Computed values

## wurtzite aluminum nitride, Al-site Ba (BaAl), direction-averaged, q = -1, n$_{def}$ = 1e20 cm⁻³, carrier-phonon scattering not included
r2SCAN + T-matrix and Boltzmann transport results
remark: this method missed its lab check on dopants that give free carriers; the defect's scattering is probably a little low
lattice thermal conductivity at 300 K with a boundary scattering length of 20 nm: 26.6 W/(m·K)
lattice thermal conductivity at 300 K with a boundary scattering length of 100 nm: 51.4 W/(m·K)
lattice thermal conductivity at 300 K with a boundary scattering length of 1000 nm: 72.5 W/(m·K)

## the aqueous cleavage of the Ti-O bond of Ti(OH)2F-OTi(OH)3 (a cluster model of TiO2) by HF with H3O⁺, 3 further explicit waters, etchant at 1 mol/L, its parts already together, a path on which the metal first binds the new group
PBE0-D3(BJ)/SMD//B3LYP-D4 results
remark: this method missed its lab check; the change with temperature is unreliable; the metal has fewer neighbors than in many solids, so may react far more easily than its film; the metal may hold too few waters; ωB97M-V's barriers on metals are below measured ones; forms with a further bridge, which can be much lower, were left out
log10 of the reaction rate per bond in 1/s from the Eyring equation at 80 °C with the preassociated etchant complex at 1 M: 4.5

## molecular O$_2$ at an interstitial site in a-In-Ga-O (In:Ga atomic ratio 1:2), site bordering a void, molecular O$_2$ with S = 1 for q = 0, O–In bond length 2.48 Å, other O without metal bonds
HISS results
remark: a learned potential made the glass; not checked against measurements, and a related check on crystals missed; one site in one model
charge-state transition level (0/2-) under the CBM: 1.17 eV
charge-state transition level (0/1-) under the CBM: 1.21 eV
charge-state transition level (1-/2-) under the CBM: 1.12 eV

## clean Si(001)-(2×1), reaction Si4H10(g) → Si2H5* + Si2H5* (dissociative adsorption; the two halves go to facing atoms of two dimer rows) at whichever two nearby dimer atoms give the lowest path (bare Si and bare Si), surface supercell of 2.36 nm²
rev-vdW-DF2//r2SCAN+rVV10 results
remark: r2SCAN+rVV10 missed its lab check on barriers; a lower path may exist; a state with two lone dangling bonds may have a lower, spin-polarized form
barrier height referenced to the adsorbed state: 0.39 eV
TS energy vs. separated reactants: -0.54 eV
energy barrier of the reverse step: 1.60 eV
effective energy barrier (largest climb from any state to any later state on the path): 0.39 eV

## amorphous In-Ga-Zn oxide (In:Ga:Zn = 1:3:2), Ga atom (with a share of the trapped electrons; neighbours O at 1.90, 1.92 and 1.95 Å; nearest metal Ga at 2.40 Å; 1.79 Å from the defect) at an O vacancy holding one H (charge -1; as H on metal; the missing O was bonded to 3 Ga; nearest metals Ga at 1.6 Å, Ga at 1.8 Å, Ga at 2.1 Å, Ga at 3.4 Å and Ga at 3.6 Å)
HSE06 ΔSCF on r2SCAN geometries results
remark: not checked against measurements; a learned potential made the glass; metals trap two of the electrons, and in HSE06 such forms are almost never as stable as charge +1; without the cell's charged background, about 0.2 eV higher per unit of positive charge
Ga 2p chemical shift in binding energy, referenced to the average of all Ga sites in the defect-free film: -0.63 eV

## amorphous indium gallium zinc oxide with an atomic ratio of In:Ga:Zn = 4:2:3, O atom (bonded to 1 In, 1 Ga and 1 Zn; 2.68 Å from the defect) at interstitial H (charge -1; as H on metal; nearest metals Zn at 1.6 Å, In at 2.1 Å, In at 2.9 Å, In at 3.0 Å and In at 3.1 Å)
LAK on r2SCAN geometries results
remark: such values missed their lab check; a learned potential made the glass; usually not the lowest form at this charge
C_Q (e²qQ/h) of ¹⁷O: 4.17 MHz

## hydroxylated monoclinic HfO$_2$(-111) surface (2.3 terminal OH/nm², 2.3 bridging OH/nm²), F atom (bonded to C; one of 5 alike) of intact adsorbed hexafluoroacetylacetone (enol), 0.76 nm⁻² coverage
HSE06 ΔSCF on r2SCAN+rVV10 geometries results
remark: not checked against measurements; at best metastable, as a reacted form is lower; a bond of the surface opens
F 1s CLS w.r.t. the C-bound F site of gas-phase H(hfac) (heavy-neighbour distance 1.34 Å): -0.96 eV

## cubic dysprosium oxide, Dy-site P (PDy), 8a site, CN = 6 (O), d$_{avg}$ = 2.28 Å
DD-RSH-CAM results
remark: the host's gap may be too wide; 4f levels left out
charge-state transition level (2+/0) referenced to the VBM: 4.45 eV
charge-state transition level (2+/0) under the CBM: 2.29 eV

## OH/H-terminated GaAs(110) (one OH on each top-layer Ga, one H on each top-layer As), Mo atom (in ClMoO2; bonded to 2 O and Cl, and to O of the surface) of the adsorbed product of the step O-H* + MoO2Cl2 → O-MoO2Cl* + HCl, 0.74 nm⁻² coverage
r2SCAN+rVV10 results
remark: the surface is metastable, as it has a lower form; the product may have lower forms
r(Mo-O): 1.70 Å
r(Mo-Cl): 2.26 Å
distance from adsorbate Mo to the bonded surface O atom: 1.80 Å
vertical distance above the highest heavy atom of the adsorbate-free surface: 1.4 Å

## silicon carbide in F-43m, #216, interstitial H at the extrinsic stacking fault on (111), net charge +1 e
DFT (r2SCAN) results
remark: not checked against measurements
energy of segregation from the guest's lower-energy side of the polar fault to its preferred site within or next to the fault (negative when bound): 0.038 eV

## blue gold (AuIn$_2$), single-crystalline, (110) top surface, in-plane current with I ⟂ [1-10], specularity parameter p = 0 at all surfaces
r2SCAN + a Boltzmann size-effect model results
remark: not checked against measurements; its bulk resistivity comes from a calculation that missed its lab check
resistivity of a 5 nm wide square wire at 295 K: 27.2 micro-ohm cm
resistivity of a 10 nm wide square wire at 295 K: 17.7 micro-ohm cm
resistivity of a 20 nm wide square wire at 295 K: 12.7 micro-ohm cm

## (111)Si/SiO$_2$ structure, O atom (bonded to 2 Si at 1.60 to 1.66 Å with an angle of 150°; 3.7 Å from the defect's centre; 0.9 Å into the amorphous SiO2 from the interface) at a Si dangling bond (backed by three Si, a centre of the Pb family) (charge -1; 0.3 Å into the Si from the interface) in a stack
r2SCAN ΔSCF on HSE06 geometries results
remark: atoms' shifts narrowly missed their lab check; one small model of the interface
O 1s binding energy shift relative to the average inside the defect-free amorphous SiO$_2$: -1.33 eV

## monoclinic P21/c Hf$_{0.5}$Zr$_{0.5}$O$_2$ with 6.25% cation-site Al doping and 1.56% of O sites vacant for charge compensation, coherent with the (111) plane of the polar phase at -2% biaxial strain, in its own most stable orientation, one SQS supercell (Hf$_{15}$Zr$_{15}$Al$_2$O$_{63}$)
r2SCAN+rVV10 results
remark: not checked against measurements; the monoclinic phase is strongly distorted
mean static k value at fixed strain: 21.7
out-of-plane static dielectric constant at constant strain, long axis about 55° and twofold axis about 55° off the film normal, the normal lying in its acute angle: 19.5
mean high-frequency relative permittivity: 4.63
lowest principal static dielectric constant at constant strain: 15.7
ε$_2$^S (static, ε$_1$^S ≤ ε$_2$^S ≤ ε$_3$^S, principal values): 20.8
largest eigenvalue of the static dielectric tensor at fixed strain: 28.6

## O vacancy with added H near the interface of orthorhombic Hf0.5Zr0.5O2(100) on amorphous SiO2, 0.7 Å from interface 1, on the orthorhombic Hf$_{0.5}$Zr$_{0.5}$O$_2$ side
hybrid DFT (HSE06) results
remark: one site in one model; one charge is only metastable; this method missed its lab check
E(0/-1) − E$_v$, orthorhombic Hf$_{0.5}$Zr$_{0.5}$O$_2$: 5.75 eV

## OH⁻-mediated Si–O bond breaking with N(CH$_3$)$_4$⁺ participation in the SiO$_2$ model compound Si(OSiH$_3$)F$_2$-OSiH$_3$ in water, 3 more waters included explicitly, 1 mol dm⁻³ etchant with its components already associated, proceeds associatively
PBE0-D3(BJ)/SMD//B3LYP-D4 results
remark: this method missed its lab check; the change with temperature is unreliable
log10 of the reaction rate per bond in 1/s from the Eyring equation at 80 °C with the preassociated etchant complex at 1 M: 4.2

## bulk GaF3 in R-3c, etch reaction GaF3(s) + 2 HCOOH(g) → GaF(HCOO)2(g) + 2 HF(g)
rev-vdW-DF2//r2SCAN+rVV10 results
remark: only r2SCAN+rVV10 has a lab check's verdict
ΔE$_{rxn}$ per atom removed (overall reaction): 1.75 eV

## SiHI$_3$(ads) → SiHI$_2$(ads) + I(ads) on NiSi(010) (Ni/Si termination, b < a < c)
optB88-vdW//rev-vdW-DF2 results
remark: the same calculation in rev-vdW-DF2 missed its lab check; a reactant or product has no intact minimum
transition-state energy relative to the gas-phase reactant: -2.29 eV

## (100)-oriented Si$_{0.5}$Ge$_{0.5}$ with a 2×1 surface whose dimer atoms each carry one H, etch step (*GeH)(*Si)2SiH + H2O(g) → (*Si)2SiH(OH) + *GeH2 (H2O breaking the Si-Ge dimer bond), reacting Si initially bonded to H (1.49 Å), Si (2.35 Å), Si (2.36 Å) and Ge (2.46 Å), breaking the 2.46 Å bond, cell area 1.22 nm²
transition-state theory on HSE06-D3(BJ)//r2SCAN+rVV10 results
remark: r2SCAN+rVV10 missed its lab check on barriers; one random arrangement of the alloy
log10 of the forward rate per vacant site (s⁻¹) from the gas at a reactant partial pressure of 1 Torr and 25 °C: -14.7
log10 of the forward rate per vacant site (s⁻¹) from the gas at a reactant partial pressure of 1 Torr and 250 °C: -7.2
log10 of the forward rate per vacant site (s⁻¹) from the gas at a reactant partial pressure of 1 Torr and 600 °C: -3.1
log10 k (k in s⁻¹, reaction from the adsorbed state, 25 °C): -8.4

## monoclinic (P21/c) HfO2 with Y on 6.25% of the cation sites and Nb on 6.25% of the cation sites, stress-free, one quasi-random Hf28Y2Nb2O64 cell
HSE06 on r2SCAN+rVV10 geometries results
remark: not checked against measurements
top of the occupied states relative to that of the polar Pca2_1 phase, anion-aligned: 0.02 eV
CBM position referenced to the CBM of the polar Pca21 phase, using anion alignment: -0.08 eV

## gaseous LaI2, name: lanthanum diiodide
ωB97M-V//ωB97X-D3(BJ) results
energy change on structural relaxation of the cation after vertical ionization: 0.03 eV
ΔE$_{relax}$ (anion, neutral geometry → anion geometry): -0.33 eV

## rhombohedral perovskite lanthanum aluminate, Al-site C (CAl)
hybrid DFT (HSE06) results
remark: a further charge may be stable; this method missed its lab check
most positive thermodynamically stable charge state: 1 e
lowest value of q among the stable charge states: -1 e

## gas-phase dissociative electron attachment e⁻ + Hf(OMe)4(PH3) → Hf(OMe)4⁻ + PH3
r2SCAN-D4//ωB97X-D3(BJ) results
remark: not checked against measurements
thermochemical threshold at 0 K: 0.72 eV

## amorphous Si3N4 with 4.3 NH2 and 4.3 NH per nm², reaction N-H* + HfCp(OMe)3 → N-Hf(C5H5)(OMe)2* + MeOH (HfCp(OMe)3 = (cyclopentadienyl)trimethoxohafnium), 1.16 nm² cell, gas at 10 Pa
transition-state theory on r2SCAN+rVV10 results
remark: this method missed its lab check on sticking probabilities; its edge-sharing tetrahedra may be unusually reactive; one patch of a glass that a learned potential made; the slab has a lower form
log10 of the site-normalized net reaction rate in s⁻¹ at 150 °C, with competing channels neglected: 0.8
log10 of the site-normalized net reaction rate in s⁻¹ at 250 °C, with competing channels neglected: 0.2
log10 of the site-normalized net reaction rate in s⁻¹ at 350 °C, with competing channels neglected: -0.5
log10 of the site-normalized net reaction rate in s⁻¹ at 450 °C, with competing channels neglected: -1.2

## reactant complex of the gas-phase reaction Si(CH3)3(NHSi(CH3)3) + Si(OH)(OSiH3)3 → Si(OH)(CH3)3 + Si(CH3)3(NHSi(OSiH3)3), singlet; second reactant: a molecular model of a lone silanol; surface modeled: silica
ωB97X-D3(BJ) results
Si–N distance (bond broken in the reaction): 1.75 Å
Mayer bond order (MBO) of the Si–N bond cleaved during the reaction: 0.97
Si–O distance (bond broken in the reaction): 1.62 Å
Mayer bond order (MBO) of the Si–O bond cleaved during the reaction: 1.31
d(Si–O) for the bond formed by the reaction: 3.57 Å
Mayer bond order of the new Si–O bond made by the reaction: 0.00

## alpha-quartz silica, oxygen–silicon divacancy (VO–VSi), net magnetization 0 μB (q = +2), 1 μB (q = +1), metastable geometry for q = +2
hybrid DFT (HSE06) results
remark: a lower electronic state was found; it has rearranged away from the named sites; one charge is never the lowest (negative U); an unsure charge correction
charge-state transition level (2+/1+) referenced to the VBM: 1.12 eV
charge-state transition level (2+/1+) under the CBM: 6.70 eV

## orthorhombic antimony selenide in Pnma, #62, Sb-site Ga (GaSb), substitutional on Wyckoff letter c (multiplicity 4), selenium coordination number 5, mean neighbour distance 2.84 Å
hybrid DFT (HSE06) results
minimum Ga–Se interatomic distance in charge state 0: 2.38 Å
displacement of Ga from the lattice site in charge state 0: 0.79 Å
minimum Ga–Se interatomic distance in charge state -2: 2.79 Å
displacement of Ga from the lattice site in charge state -2: 0.33 Å

## amorphous indium gallium zinc oxide with an atomic ratio of In:Ga:Zn = 10:1:1, In atom (bonded to 6 O; to 5 O without the defect; 2.13 Å from the defect) at an O vacancy (charge +2; the missing O was bonded to 2 In and 1 Zn; nearest metals In at 2.1 Å, Zn at 2.2 Å, In at 2.6 Å, In at 3.3 Å and In at 3.4 Å)
DFT (r2SCAN) results
remark: such values missed their lab check, which had only other elements; a learned potential made the glass
C_Q(¹¹⁵In): -214 MHz
asymmetry parameter η of the electric field gradient tensor: 0.48

## NH$_2$⁻ loss from Ti(NH$_2$)$_3$⁻ to form Ti(NH$_2$)$_2$ in the gas phase
ωB97M-V//ωB97X-D3(BJ) results
remark: not checked against measurements; a ground state's spin is unsure; spin-contaminated; more diffuse functions might bind the anion more; the ion is at best metastable
dissociation energy (T = 0 K): 3.26 eV

## SiH2I2 adsorbed on bare anatase TiO2(101), coverage 0.86 per nm², reacted: split into SiH2I (on O and Ti) and I (on Ti), 1 I-Si bond opened
RPBE-D3//r2SCAN+rVV10 results
remark: not checked against measurements; other products may be lower
reactive adsorption energy relative to the gas-phase molecule (negative = exothermic): -1.32 eV

## bare W(110) surface, bis(tert-butylimido)bis(dimethylamido)molybdenum adsorbed on a full inhibitor layer of acetylacetone (enol) (bound by Hacac → C5H7O2* + ½ H2; 2.7 per nm²), surface cell area 1.48 nm², p = 10 Pa
transition-state theory on optB88-vdW//r2SCAN+rVV10 results
remark: not checked against measurements; with estimated vibrations
log10 of the equilibrium fractional coverage of the molecular (non-dissociated) precursor state at 250 °C, ignoring its reactions: -6.3

## LuNi$_2$Ge$_2$ in I4/mmm, #139, grain-boundary-free, perfectly rough surfaces (p = 0), orientationally averaged
r2SCAN with spin–orbit coupling + a Boltzmann size-effect model results
remark: not checked against measurements; its bulk resistivity comes from a calculation that missed its lab check
295 K resistivity of a 5 nm-thick film: 37.8 micro-ohm cm
295 K resistivity of a 10 nm-thick film: 31.8 micro-ohm cm
295 K resistivity of a 20 nm-thick film: 28.6 micro-ohm cm
295 K resistivity of a 50 nm-thick film: 26.8 micro-ohm cm

## a-InGaZnO$_4$ model prepared by cooling at 3 K/ps, Zn atom (bonded to 4 O and 1 H; to 4 O without the defect; 2.24 Å from the defect) at interstitial H (charge -1; as H on metal; nearest metals Zn at 1.6 Å, Ga at 2.0 Å, Zn at 2.2 Å, Zn at 2.8 Å and Ga at 2.9 Å)
LAK on r2SCAN geometries results
remark: such values missed their lab check; a learned potential made the glass; usually not the lowest form at this charge
C_Q(⁶⁷Zn): 33.3 MHz